Calculations on the (010) facet of CaYIr2Ga (space group Imm2, orthorhombic) (8.6 Å film) with HSEsol (remark: doubtful: it includes the strain energy of another functional's geometry) yield a γ_surf of 1.59 J m⁻².